Simulation summary

a free pair of neutral silicon and antimony atoms (lowest state found, head-on (180° c.m. scattering), c.m. energies) was studied in scalar-relativistic CCSD(T) (remark: not checked against measurements; the basis may hold a barely bound electron too tightly), where its distance of closest approach r0 at E = 3000 eV equals 0.3735 Å.
Within r²SCAN ΔSCF on r²SCAN+rVV10 geometries, an O atom (bonded to H and O, and to Ir of the surface; donating an H bond to O) of intact adsorbed H2O2 on Ir(111) surface with a 1/4 ML (2×2) oxygen overlayer in fcc hollow sites (adsorption density 0.98 nm⁻²) (remark: not checked against measurements; at best metastable, as a reacted form is lower) is found to have an O 1s BE shift from O bonded to H and O in H₂O₂ vapor, with the adsorbate-free surface's WF added of -1.95 eV, an initial-state part of the O 1s shift (relative to O bonded to H and O in gaseous H2O2, after adding the adsorbate-free surface's work function) of 2.40 eV and a final-state (screening) part of the O 1s shift (relative to O bonded to H and O in gaseous H2O2, after adding the adsorbate-free surface's work function) of -4.35 eV.
Within r²SCAN, the Ba-Ag compound BaAg₅ (P6/mmm, no. 191) (r2SCAN-optimized geometry) is found to have a ρ₀λ product along a (constant mean free path approximation) of 21.0 ×10⁻¹⁶ Ω m², a resistivity–mean free path product for transport along c, constant-λ approximation of 8.97 ×10⁻¹⁶ Ω m² and a resistivity × mean free path (constant MFP, based on direction-averaged conductivity) of 14.5 ×10⁻¹⁶ Ω m².
Within HSE06, Ta on Hf's site in HfO2 (Pca21) (in its lowest form at each charge) (remark: the supercell may bias an open shell's anisotropy; not checked against measurements) is found to have a P_min (q = 0), lowest principal value of the elastic dipole tensor Pij (P > 0 for expansion) of -3.8 eV, a middle principal value of the elastic dipole tensor Pij at q = 0 (positive = expands the crystal) of -2.2 eV and a largest eigenvalue of the defect force-dipole tensor at charge 0 (positive when the defect expands the lattice) of -1.8 eV.
the splitting of the SiF₂-Si bond by HF at a (100)-type edge atom of a water-solvated ten-atom silicon cage with dangling bonds saturated by hydrogen (microsolvated by 3 extra waters, 1 mol/L etchant, associative route) was studied in ωB97M-V/C-PCM//B3LYP-D4 (remark: this method missed its lab check), where its free energy of the pre-reaction complex with respect to the isolated reactants at 25 °C equals 38.4 kJ mol⁻¹, its free energy of the adduct intermediate relative to the isolated reactants at 25 °C equals 33.8 kJ mol⁻¹, its TS2 free energy relative to the sum of the isolated reactants (Si-Si breaking, transfer of 2 H, T = 25 °C) equals 73.7 kJ mol⁻¹ and its Gibbs free energy of the product complex relative to the separated reactants at 25 °C equals -63.8 kJ mol⁻¹.
A surface Ti atom (bonded to 5 O, and to Br of the adsorbate; 0.5 Å below the adsorbate-free surface's top heavy atom) beside reacted HBr (split into Br (on Ti) and H (on O)) on TiO₂(101) (anatase, clean surface) (adsorption density 0.86 nm⁻²) was studied in PBEsol ΔSCF on r²SCAN+rVV10 geometries (remark: its lab check passed, but had no case like this; other products may be lower; less sure for a transition metal in a compound), where its ΔBE(Ti 2p3/2) vs. the substrate peak equals -0.08 eV.
Within r²SCAN+rVV10, Ge-doped t-Hf₀.₅Zr₀.₅O₂ (P42/nmc) with 3.12% cation substitution and 1.56% of O sites vacant, the vacancies left uncompensated (fully relaxed, single Zr₁₆Hf₁₅GeO₆₃ SQS) (remark: the tetragonal cell is distorted, and is tetragonal only on average; the atoms moved further after the cell was relaxed, which leaves some stress) is found to have a cell volume divided by the number of cation sites of 33.25 Å^3.
wurtzite AlN containing 8.33 at.% dysprosium relative to total cations (zero external stress, random alloy modelled by one Al₄₄Dy₄N₄₈ SQS, no domain walls) was studied in LDA (remark: the same calculation in r2SCAN+rVV10 missed its lab check), where its piezoelectric strain constant d33 equals 8.3 pm/V, its piezoelectric strain constant d31 equals -3.5 pm/V, its piezoelectric strain constant d15 equals -3.6 pm/V and its film piezoelectric modulus d33,f under substrate clamping, along c equals 5.69 pm/V.
A Ga atom (bonded to 4 O; 3.80 Å from the defect) at an O vacancy holding one H (charge +1; as H on metal; the missing O was bonded to 1 In, 1 Ga and 1 Zn; nearest metals In at 2.1 Å, Zn at 2.4 Å, Ga at 3.3 Å, In at 3.5 Å and Zn at 3.7 Å) in amorphous InGaZnO4 of low density (5.24 g/cm³) was studied in r²SCAN (remark: such values missed their lab check; a learned potential made the glass; includes a lasting rearrangement of the glass; the sign means little, as η is near 1), where its ⁷¹Ga NMR quadrupolar coupling parameter C_Q equals -13.0 MHz and its quadrupole asymmetry parameter η equals 0.93.
a (001)-oriented TiO₂/SnO₂ superlattice in the rutile structure (1 and 1 cation planes in turn, stress-free, space group Cmm2, the ideal rutile cell's axes a ≤ b) was studied in r²SCAN+rVV10 (remark: not checked against measurements; the cell is polar, so this may be a frozen ferroelectric's response; undoped rutile TiO2 comes out much too soft), where its ionic polarization calculated from formal charges equals 11.0 μC/cm2.
Within transition-state theory on rev-vdW-DF2//r²SCAN+rVV10, the reaction [C5H7O2]* + HfCl4 → Cl* + [C5H7O2]HfCl3* at a full inhibitor layer of acetylacetone (enol) (bound by Hacac → C5H7O2* + ½ H2; 3.4 per nm²) on clean TiN(100) (at a gas pressure of 10 Pa, in a 1.78 nm² simulation cell) (remark: not checked against measurements; an unconfirmed saddle; other bonds change too; the product can fall back, so it assumes a further step that takes 1 s; with estimated vibrations) is found to have a log10(r_net / s⁻¹) per site at 150 °C, competing reactions neglected of -16.5, a log10(r_net / s⁻¹) per site at 250 °C, competing reactions neglected of -15.9 and a log10(r_net / s⁻¹) per site at 350 °C, competing reactions neglected of -15.4.
Within r²SCAN+rVV10, Al2Cl6 adsorbed on hydroxylated α-Al2O3(0001), with 15.3 bridging OH per nm² (coverage 0.73 per nm², intact) (remark: partly dissociated, with a bond stretched by over 18%) is found to have a min. d(Al–O), adsorbate Al to surface O of 1.91 Å, a shortest O-H···Cl hydrogen bond length, from surface H to acceptor Cl of 2.13 Å and a largest Δr(Al–Cl) upon adsorption of 3.280 Å.
Al-terminated CsCl-type NiAl(100) roughened by a two-layer-high mound of about one monolayer of its own atoms (periodic surface cell of 131 Å²) was studied in r²SCAN + Boltzmann transport (remark: this method missed its lab check on pure metals), where its drift-momentum loss fraction 1 − p on electron scattering (specular = 0) equals 0.854 and its thickness-normalized surface resistivity contribution, Δρ·t per surface, thick film equals 9.71 μΩ cm nm.
Within r²SCAN+rVV10//rev-vdW-DF2, CHC(O)NC* dissociation into CNCO* and CH* on Ru(10-15) (remark: the same calculation in rev-vdW-DF2 missed its lab check) is found to have an activation energy from the adsorbed reactant of 0.72 eV.
Within B3LYP-D4/C-PCM, the first intermediate in the aqueous cleavage of the Si-Si bond of Si(OH)-Si under the dimer of a nine-atom cage cut from Si(100) and capped with H (a cluster model of silicon) by HF2⁻ (3 further explicit waters, etchant at 1 mol/L, associative path; at this point: adduct) is found to have a Si–Si distance to the leaving group of 2.465 Å, an interatomic distance between Si and F in the new bond of 1.862 Å and a ∠(new ligand–central atom–leaving group) of 176 degrees.
an adatom of Au on free-standing monolayer 1T-HfS2 was studied in HSE06 (remark: depends on the cell's size; not checked against measurements), where its binding energy of the free neutral atom to the sheet (positive if bound) equals 0.57 eV.
H₂O adsorbed on the clean AlN(10-10) surface (coverage 1.08 per nm², reacted: split into OH (on Al) and H (on N), 1 O-H bond opened) was studied in ωB97M-V//r²SCAN+rVV10 (remark: not checked against measurements), where its E_ads for reactive adsorption from the gas phase (negative if exothermic) equals -3.13 eV.
interstitial Ru in amorphous Hf₂Si₂O₅N₂ (charge state q = 0, lowest-energy site per supercell, averaged over supercells) was studied in r²SCAN (remark: this method missed its lab check; a learned potential made the glass), where its shortest Ru–X distance (X = any atom) equals 2.09 Å.
Al/Sc-terminated Al₃Sc(111) with adsorbed ScHCl₂ was studied in rev-vdW-DF2, where its minimum bond length from adsorbed-species scandium to surface aluminum equals 2.71 Å, its shortest bond from adsorbate Sc to surface Sc equals 3.59 Å, its minimum bond length from adsorbed-species chlorine to surface scandium equals 2.63 Å, its minimum bond length from adsorbed-species hydrogen to surface aluminum equals 1.88 Å, its minimum bond length from adsorbed-species hydrogen to surface scandium equals 2.16 Å and its Sc-Cl bond length of the adsorbed species equals 2.46 Å.
Zn-substituted perovskite SrTiO₃ (1 Zn on Sr sites per 4 formula units) (stress-free, space group Pm, pseudocubic axes a ≤ b ≤ c) was studied in LDA (remark: not checked against measurements), where its a-axis length equals 3.783 Å, its lattice parameter b equals 3.814 Å, its length of lattice vector c equals 3.915 Å, its volume per formula unit equals 56.48 Å^3, its average M–X–M angle between connected octahedra equals 156.9 degrees and its maximum absolute deviation of the lattice angles α, β, γ from 90° equals 1.6 degrees.
an N vacancy near the Si₃N₄/polar-GaN interfaces (6.0 Å into the GaN from interface 2, the N face, (000-1), of GaN against Si3N4, total charge +2, reaction: H in the N vacancy → the vacancy + H on a nearby anion) was studied in r²SCAN (remark: one path at one site in one model; the products have a lower arrangement; not checked against measurements), where its reverse activation energy equals 0.79 eV and its reaction energy equals 1.41 eV.
Within r²SCAN+rVV10//rev-vdW-DF2, MoO₂F₂* → MoOF₂* + O* on Mo(110) precovered with 10.7 H/nm² (periodic surface cell of 1.12 square nanometres) (remark: the same calculation in rev-vdW-DF2 missed its lab check on clean surfaces' barriers; only an estimate, as no saddle converged) is found to have an activation energy from the adsorbed reactant of 0.41 eV and a transition-state energy relative to the gas-phase reactant of -3.62 eV.
a free pair of neutral lithium and silicon atoms (lowest-energy spin-unrestricted solution found) was studied in scalar-relativistic Hartree-Fock (remark: unlike r2SCAN's), where its N↑ − N↓ at 0.4 Å separation equals 3 and its N↑ − N↓ at 0.45 Å separation equals 3.
Within scalar-relativistic r²SCAN, a free pair of neutral helium and cadmium atoms (lowest state found, E(AB) − E(A) − E(B)) (remark: not checked against measurements) is found to have an interatomic potential at 0.7 Å of 78.83 eV, an interatomic potential at 0.8 Å of 50.74 eV, an interatomic potential at 0.9 Å of 33.20 eV, an interatomic potential at 1 Å of 21.92 eV, an interatomic potential at 1.1 Å of 14.64 eV and an interatomic potential at 1.2 Å of 9.926 eV.
a PbTiO₃(001) thin-film capacitor (polar tetragonal P4mm phase) with Ir-terminated IrAl(001) electrodes at zero bias (short circuit) (17 cation planes thick, ending in PbO, CsCl-type IrAl strained to fit the film, abrupt single-domain model, at the interface that the polarization points away from) was studied in r²SCAN+rVV10 (remark: not checked against measurements; the electrode is strained by up to 8.3%), where its interfacial O–Ir contact density (O in the film, Ir in the electrode) equals 6.6 per nm², its shortest contact distance between film O and electrode Ir atoms equals 1.94 Å, its average O(film)–Ir(electrode) contact distance equals 1.94 Å, its interfacial Pb–Ir contact density (Pb in the film, Ir in the electrode) equals 6.6 per nm², its shortest contact distance between film Pb and electrode Ir atoms equals 2.73 Å and its average Pb(film)–Ir(electrode) contact distance equals 2.73 Å.
The reaction N-H* + HfCp(NMe2)3 → N-Hf(C5H5)(NMe2)2* + HNMe2 (HfCp(NMe2)3 = (cyclopentadienyl)tris(dimethylamido)hafnium) at a full inhibitor layer of trichloro(propyl)silane (bound by Si(nPr)Cl3 + H* → SiC3H7Cl2* + HCl; 2.6 per nm²), less one molecule per cell, on a-Si₃N₄ with an areal density of 4.3 per nm² for NH₂ and 4.3 per nm² for NH (1.16 nm² periodic slab model) was studied in r²SCAN+rVV10 (remark: one patch of a glass that a learned potential made; the slab has a lower form), where its smaller reactive H-N separation at the transition state equals 1.04 Å, its longer reacting H–N bond distance at the saddle point equals 1.78 Å, its smaller reactive Hf-N separation at the transition state equals 2.32 Å and its longer reacting Hf–N bond distance at the saddle point equals 2.80 Å.
Within rev-vdW-DF2, the surface reaction CH₂C(OH)CHCO_ads → CH₂C(O)CHCO_ads + H_ads on single-crystal Rh(111) (remark: not checked against measurements) is found to have a reaction energy with each species adsorbed separately of -0.21 eV.
Within r²SCAN + SOC + Boltzmann transport with a constant mean free path, Al2Y (Fd-3m) (r2SCAN structure) (remark: not checked against measurements) is found to have a transverse orbital magnetoresistance ratio averaged over three axes for field times mean free path of 100 T nm of 2.0 %, a transverse orbital magnetoresistance ratio averaged over three axes for field times mean free path of 1000 T nm of 50 %, an ordinary (orbital) longitudinal magnetoresistance averaged over three axes at a field–mean-free-path product of 100 T nm of 1.2 % and an ordinary (orbital) longitudinal magnetoresistance averaged over three axes at a field–mean-free-path product of 1000 T nm of 20 %.
Within ωB97M-V//ωB97X-D3(BJ), gaseous Ir(OAc) (name: (acetato)iridium) (remark: not checked against measurements; a ground state's spin is unsure) is found to have an IE_ad of 7.61 eV, a VEA of 1.13 eV, an EA_ad (rearranged anion structure) of 1.75 eV and a vertical electron detachment energy of the rearranged anion of 2.19 eV.
Within r²SCAN, an In atom (with a share of the trapped electrons; neighbours O at 2.11, 2.14, 2.14 and 2.60 Å; nearest metal In at 2.75 Å; 3.91 Å from the defect) at an O vacancy holding one H (charge -1; as H on metal; the missing O was bonded to 4 Ga; nearest metals Ga at 1.7 Å, Ga at 2.0 Å, Ga at 2.2 Å, Ga at 2.2 Å and Ga at 3.3 Å) in amorphous indium gallium oxide with an atomic In:Ga ratio of 1:2 (remark: not checked against measurements; a learned potential made the glass; it may ionize in a larger cell; metals trap two of the electrons, and in HSE06 such forms are almost never as stable as charge +1; without the cell's charged background, about 0.2 eV higher per unit of positive charge; with the core hole its sign may differ) is found to have an initial-state chemical shift of the In 1s binding energy from its mean in the defect-free film of -0.38 eV and a change in the atom's initial-state In 1s binding energy on introducing the defect of -0.34 eV.
Within harmonic transition-state theory on rev-vdW-DF2, the reaction BN* → B* + N* on Si-terminated MnP-type RhSi(011) (axes b < a < c) (remark: this method missed its lab check on barriers) is found to have a log₁₀ of the forward rate constant kf (s⁻¹) at 200 °C of -16.4, a log₁₀ of the forward rate constant kf (s⁻¹) at 300 °C of -11.3, a log₁₀ of the forward rate constant kf (s⁻¹) at 400 °C of -7.7 and a base-10 logarithm of the per-site reverse rate constant in s⁻¹ at 300 °C and unit coverages of 7.0.
Within PBEsol on r²SCAN+rVV10 geometries, a short-circuited SrRuO₃/BaTiO₃/SrRuO₃ (001) capacitor with a tetragonal P4mm film and SrO-terminated electrodes (17 cation planes thick, ending in TiO2, cubic perovskite SrRuO3 strained to fit the film, abrupt single-domain model, with Zr in place of all the outermost cations at its top interface, polarized toward the top interface) (remark: not checked against measurements) is found to have a Φn(top interface) − Φn(stoichiometric top interface) of 0.19 eV.